First-principles data

| Compound | Space group | Functional | Remark | Result |
|---|---|---|---|---|
| UAlGe2 | P4/mmm, #123 | revTPSS | - | mass density 9.48 g/cm3; D(EF) 0.80 per eV per atom |
| CaAlTaO5 | C2/c | G0W0@r2SCAN | - | p-type Fermi surface complexity factor Nv*K* from G0W0 2.7; minimum directional hole effective mass (G₀W₀) 1.82 m0; maximum directional hole effective mass (G₀W₀) 11.51 m0; assured G₀W₀ valence-band complexity factor 2.7; assured DOS mass md* for holes from G₀W₀ 4.83 m0 |
| Na2MgZr(PO4)2(SO4) | Cc, #9 | the Bethe-Salpeter equation for an X-ray absorption spectrum (on r2SCAN's bands) | at one of P's 2 sites | BSE absorption cross-section at the first P K-edge peak 0.71 Mb |
| Ti6RhGa5 | Immm, #71 | r2SCAN | - | mass density 6.63 g/cm3; decomposition energy ΔEd (compound minus competing phases) 24 meV atom⁻¹; cohesion energy 4.54 eV/atom; D(EF) 0.58 per eV per atom |
| Sc5In | Cmcm | PBEsol | - | bulk elastic modulus 63 GPa |
| Bi3SbO7 | P-1, #2 | HSE06 | - | valence band complexity factor Nv*K* from HSE06 2.3; smallest eigenvalue of the HSE06 hole effective mass tensor 2.20 m0; largest eigenvalue of the HSE06 hole effective mass tensor 4.64 m0; minimum vertical separation between the two highest valence bands near the VBM (HSE06) 0.08 eV; assured hole Fermi surface complexity factor (HSE06) 2.2; assured hole density-of-states effective mass (HSE06) 4.35 m0 |
| Zn3Al2Se6 | R3, #146 | HSE06 | - | calculated energy gap 2.79 eV |
| BiCdO3 | R3, #146 | strained cells' levels (r2SCAN, without spin-orbit coupling) | - | CBM deformation potential E_def 2.9 eV |